DFT results

According to r2SCAN meta-GGA, Lu on Hf's site next to S on O's site in monoclinic HfO2 [P21/c] (charge +1, on the O site with 3 Hf at 2.04 to 2.14 Å, atom: O with 1 S at 1.72 Å, 2 Hf at 2.14 to 2.49 Å and 1 Lu at 2.21 Å, 1.7 Å from the defect) has a net Bader charge on O in the ground state of -1.19 e and a defect-induced change in the Bader charge on oxygen of 0.11 e.
At the r2SCAN meta-GGA level, La at the Zr position paired with a missing O atom in monoclinic ZrO₂ [No. 14] (charge +1, on the O site with 3 Zr at 2.05 to 2.16 Å, atom: O with 2 Zr at 2.00 to 2.11 Å and 1 La at 2.23 Å, 2.2 Å from the defect) shows a net Bader charge on O in the ground state of -1.29 e and a defect-induced change in the Bader charge on oxygen of 0.01 e.